DFT results

Formula	Case	Functional	Remark	Isotropic ¹⁷O HFCC [MHz]	Axial component of the ¹⁷O hyperfine tensor, (A∥ − A_iso)/2 [MHz]	¹⁷O quadrupolar coupling constant C_Q [MHz]	Spin density integrated over the atom's Voronoi cell [electrons]
m-hafnium dioxide	V_Hf-S_O associate, charge -1, spin 1/2, on the O site with 3 Hf at a mean 2.08 Å, about C1 symmetry, nucleus: O with 2 Hf at 1.96 to 1.98 Å, 2.37 Å from the atom with the most spin	PBEsol on HSE06 geometries	this charge is never the stable one	-61.6	-28.9	-2.00	0.188